{"formula": "α-cristobalite SiO2(101) with 4.9 single silanols per nm²", "case": "Cl atom (bonded to Al; accepting 2 H bonds from O) of intact adsorbed [AlMe2Cl]2, coverage 0.61 per nm²", "xc": "PBEsol ΔSCF on r2SCAN+rVV10 geometries", "remark": "not checked against measurements; partly dissociated, with a bond stretched by over 18%", "core-level Cl 2p3/2 binding-energy shift (relative to Cl bonded to 2 Al in gaseous [AlMe2Cl]2) [eV]": -1.27}
{"formula": "Ge(111) surface with each topmost Ge atom bonded to one H atom", "case": "etch step (*Ge)GeHF2 + HF(g) → *GeH + GeHF3(g) (HF breaking the last Ge-Ge back bond), 1.25 nm² supercell", "xc": "HSE06-D3(BJ)//r2SCAN+rVV10 with a ωB97M-V cluster correction", "remark": "not checked against measurements", "reactant adsorption energy (negative if bound) [eV]": -0.33, "energy of the separated products relative to the separated reactants [eV]": 0.10, "reaction energy from separated reactants to adsorbed products [eV]": -0.13, "E_des of the gaseous product [eV]": 0.23}
{"formula": "free-standing (100) slab of nonpolar orthorhombic (Pbcn) ZrO2 with 6 cation layers", "case": "indexing cell: 5.0 × 5.6 × 5.2 Å, adsorbates: none", "xc": "r2SCAN+rVV10", "remark": "this method missed its lab check; the Pbcn crystal isn't quite a minimum; it may have no barrier to the lower form; only metastable", "deviation of the cation interplanar spacing d_1,2 from its bulk value (planes indexed from the surface, averaged over the two film surfaces) [%]": -1.6, "deviation of the cation interplanar spacing d_2,3 from its bulk value (planes indexed from the surface, averaged over the two film surfaces) [%]": 1.2, "deviation of the cation interplanar spacing d_3,4 from its bulk value (planes indexed from the surface, averaged over the two film surfaces) [%]": 0.1}
{"formula": "the reaction Rh(CH2CHCH2)(CO)2* → Rh(CO)2* + CH2CHCH2* on Si-terminated MnP-type RhSi(011) (axes b < a < c) precovered with 7.6 CH3 per nm²", "case": "1.58 nm² cell", "xc": "harmonic transition-state theory on rev-vdW-DF2", "remark": "this method missed its lab check on clean surfaces' barriers; the layer rearranges into a higher form than its reference, and a lower one may exist; the saddle has no imaginary mode on a rigid slab; the search may have missed a lower arrangement of the layer; may be too fast, as any rise to the separated fragments isn't counted", "200 °C forward rate constant, log10(k/s⁻¹)": 10.3, "300 °C forward rate constant, log10(k/s⁻¹)": 10.9, "400 °C forward rate constant, log10(k/s⁻¹)": 11.3}
{"formula": "cubic Y2O3", "sg": "Ia-3", "case": "Ge on Y's site next to Hf on Y's site, in its lowest form at each charge", "xc": "DFT-HSE06", "remark": "the supercell may bias an open shell's anisotropy; its two charges lie on unlike sites or axes; not checked against measurements", "ε(0/-1) − E_VBM at ΔV/V = -1.5% (hydrostatic) [eV]": 4.886, "ε(0/-1) − E_VBM at ΔV/V = +1.5% (hydrostatic) [eV]": 4.761, "E_v-referenced 0/-1 charge-state transition energy at -2% biaxial strain in the (001) plane, most favourable orientation [eV]": 4.856, "E_v-referenced 0/-1 charge-state transition energy at +2% biaxial strain in the (001) plane, most favourable orientation [eV]": 4.686, "(0/-1) charge transition level above the VBM at -1% strain under uniaxial stress along [110], most favorable defect orientation [eV]": 4.821, "(0/-1) charge transition level above the VBM at +1% strain under uniaxial stress along [110], most favorable defect orientation [eV]": 4.784}
{"formula": "layered hexagonal (held flat) AlN with Mg on 12.5% of the cation sites and Zr on 12.5% of the cation sites, with the dopants filling adjacent basal planes in turn", "case": "stress-free, Al36Mg6Zr6N48 cell", "xc": "HSE06 on r2SCAN+rVV10 geometries", "remark": "this method missed its lab check", "calculated VBM–CBM gap (counting any defect levels) [eV]": 3.56}
{"formula": "an extra Ni atom in amorphous La2Hf2O7", "case": "charge -1, mean over cells' lowest sites", "xc": "DFT-r2SCAN", "remark": "a learned potential made the glass", "Bader charge on the Ni atom [e]": -0.17, "total magnetic moment [Bohr magnetons]": 1}
{"formula": "β-Si3N4(0001) with 6.0 OH and 6.0 NH per nm²", "case": "etch step (*N)2(*NH)SiF + HF(g) → (*N)(*NH)SiF2 + *NH (HF breaking the Si-N back bond (to *N)), 1.50 nm² cell", "xc": "RPBE//r2SCAN+rVV10", "remark": "r2SCAN+rVV10 missed its lab check on barriers; a higher saddle may lie on the way; the saddle may be that of another motion; the surface is metastable, as it has a lower form", "reaction barrier measured from the adsorbed initial state [eV]": 1.45}
{"formula": "gas-phase WCl6 + GeH3 abstraction product complex before separation into WCl5 and GeH3Cl", "case": "spin multiplicity 2", "xc": "ωB97X-D3(BJ)", "entropy with respect to the infinitely separated reactants (298 K, 1 bar) [J/(mol K)]": -124.5, "total Hirshfeld charge of the reactant 1 fragment [e]": -0.25, "net spin population on the first reactant fragment": 0.99}
{"formula": "WC", "sg": "P-6m2", "case": "F migration by the interstitial mechanism, on the way F takes a site of C and pushes that atom out", "xc": "RPBE on rescaled r2SCAN geometries", "remark": "not checked against measurements; a lower path may have been missed", "activation barrier for 3D migration neglecting zero-point vibrational energy [eV]": 3.26, "energy barrier to diffusion in 3D with zero-point vibrational energy from r2SCAN [eV]": 3.21}
{"formula": "CH3CH2CH3* → CH3CHCH3* + H* on Al/Cu-terminated η2-CuAl(001) (axes b < c < a)", "xc": "r2SCAN+rVV10//rev-vdW-DF2", "remark": "not checked against measurements", "reaction energy with each species adsorbed separately [eV]": 0.06}
{"formula": "clean TiN(100) slab", "case": "surface Ti atom (bonded to 5 N, and to S of the adsorbate; 0.4 Å above the adsorbate-free surface's top heavy atom) beside adsorbed atomic S, adsorption density 0.86 nm⁻²", "xc": "RPBE ΔSCF on r2SCAN+rVV10 geometries", "remark": "its lab check passed, but had no case like this; a bond of the surface opens", "Ti 2p3/2 relative binding energy (substrate line set to zero) [eV]": 0.36}
{"formula": "one Cs atom on suspended single-layer 1H-MoSe2 with a vacancy cluster of one Mo plus three nearest-neighbour Se atoms, cut from the top face", "case": "at its adsorption site for approach from above", "xc": "r2SCAN+rVV10", "Bader charge on the Cs atom [e]": 0.86, "Hirshfeld atomic spin moment, Cs [Bohr magnetons]": 0.01, "total magnetic moment [Bohr magnetons]": 1, "shortest Cs–Se distance d_min [Å]": 3.64, "shortest Cs–Mo distance d_min [Å]": 4.09}
{"formula": "amorphous In-Ga-Zn-O (In:Ga:Zn = 4:1:1)", "case": "O atom (bonded to 2 In and 1 Ga; 2.86 Å from the defect) at interstitial H (charge +1; as a hydroxyl; nearest metals In at 2.4 Å, In at 2.6 Å, In at 2.7 Å, Ga at 2.8 Å and Ga at 2.8 Å)", "xc": "LAK on r2SCAN geometries", "remark": "such values missed their lab check; a learned potential made the glass; includes a lasting rearrangement of the glass", "¹⁷O quadrupolar coupling constant C_Q [MHz]": 4.10}
{"formula": "aqueous [TaO(C2H4NO2)2(OH)2]⁻", "case": "pentagonal bipyramidal, singlet, ligand bound by 2 amine N and 2 carboxyl O; ligand, in any protonation state: glycinate", "xc": "B3LYP-D4/C-PCM with 12 explicit outer waters", "⟨r(Ta–O_carboxyl)⟩ [Å]": 2.125, "mean Ta–N_amine distance [Å]": 2.314, "mean Ta–O(oxido) bond length [Å]": 1.824, "average Ta–OH bond length [Å]": 2.057, "H-bond count with outer waters (solute as donor)": 3, "H-bond count with outer waters (solute as acceptor)": 9}
{"formula": "surface reaction SiCl4_ad → SiCl3_ad + Cl_ad on Si-terminated WSi2(112) (tetragonal phase) in the presence of 7.2 coadsorbed N per nm²", "case": "1.24 nm² surface supercell", "xc": "RPBE//rev-vdW-DF2", "remark": "the surface itself rearranges; the barrier may be too high, as the path starts above the reactants' lowest state; the saddle has no imaginary mode on a rigid slab; the layer rearranges into a higher form than its reference, and a lower one may exist; the reactant is unbound in this method, so this means little", "activation barrier relative to the adsorbed reactant [eV]": 1.68}
{"formula": "IrSi", "sg": "Pnma", "case": "cleavage on the (100) plane, MnP-type structure, axes b < a < c, cut between atomic planes 0.76 Å apart, with Si outermost on both sides", "xc": "RPBE on rescaled r2SCAN geometries", "remark": "not checked against measurements", "relaxed work of separation W_sep in the 1×1 surface cell (both surfaces combined) [J m-2]": 4.62, "rigid W_sep (both faces together, unrelaxed) [J m-2]": 4.78, "rigid-block cohesive strength estimated at the separation of maximum traction in r2SCAN [GPa]": 38.9}
{"formula": "S substituting for Cu at the coincidence interface of Al-terminated θ-CuAl2(001) with Ti(0001)", "case": "one solute atom per 1.08 nm², matched at 3:15 surface cells, rotated by 15°, Ti strained by 0.1% and -3.6%", "xc": "DFT-PBEsol", "remark": "not checked against measurements; an idealized interface, with no sites tried inside the Ti; the partner has distorted; the interface was relaxed in a higher electronic state; the solute relaxes over 1 Å off that site", "segregation energy from its most stable form, off the lattice sites beside an empty Cu site, in bulk CuAl2 (negative if bound) (most stable site) [eV]": -2.48}
{"formula": "GaAlAs2 (space group P-4m2) with 6.25% of the As atoms replaced by O (1.4×10²¹ cm⁻³)", "case": "ordered alloy, periodic array of neutral dopants, at the undoped r2SCAN lattice, site symmetry mm2, no spin-orbit coupling", "xc": "TASK on r2SCAN geometries", "remark": "not checked against measurements; another form is close in energy, and other methods may prefer it; one dopant per cell can't show mixed charge states", "number of mobile carriers per dopant in the bands of the host": 0.00}
{"formula": "missing O atom near the interface of amorphous Al2O3 with amorphous SiO2", "case": "distance from interface 1 into the amorphous SiO2: 0.5 Å", "xc": "DFT-HSE06", "remark": "one site in one model; shallow levels aren't counted; the defect moves or rebonds away from this site; includes a wider rearrangement of the stack", "equilibrium charge state for E_F = E_VBM of a-Al2O3 [e]": 2, "stable charge state at the CBM of amorphous Al2O3 [e]": -2}
{"formula": "holmium-doped HfO2 in the polar Pca2_1 phase, Ho on 6.25% of cation sites with compensating V_O on 1.56% of O sites", "case": "stress-free, one Hf30Ho2O63 SQS, monodomain, 1 = long axis, 3 = polarization direction with fluorite as the nonpolar reference", "xc": "DFT-HSE06", "remark": "not checked against measurements", "elastic stiffness constant C44 [GPa]": 92, "elastic stiffness constant C55 [GPa]": 79, "elastic stiffness constant C66 [GPa]": 120}
{"formula": "non-crystalline In2O3", "case": "In atom (bonded to 6 O at 2.08 to 2.48 Å), defect-free, melt-quenched sample 5", "xc": "LAK on r2SCAN geometries", "remark": "such values missed their lab check, which had only other elements; a learned potential made the glass", "QCC C_Q for In-115 [MHz]": 216}
{"formula": "amorphous Ga-Zn mixed oxide with a molar Ga-to-Zn ratio of 5:1", "case": "Ga atom (bonded to 4 O; to 5 O without the defect; 2.71 Å from the defect) at interstitial H (charge -1; as H on metal; nearest metals Ga at 1.6 Å, Ga at 2.6 Å, Ga at 2.7 Å, Ga at 2.8 Å and Zn at 2.9 Å)", "xc": "HSE06 on r2SCAN geometries", "remark": "such values missed their lab check; a learned potential made the glass; usually not the lowest form at this charge", "⁷¹Ga quadrupole coupling constant (C_Q) [MHz]": 20.7}
{"formula": "wurtzite AlN", "sg": "P63mc", "case": "Hf on Al's site next to Si on Al's site, charge 0, C1 symmetry, local vibrational mode: the only one, mostly of atoms other than the defect's Si, in a phonon gap", "xc": "PBEsol at r2SCAN's lattice", "remark": "its lab check passed, but had no case like this", "harmonic frequency [cm^-1]": 589}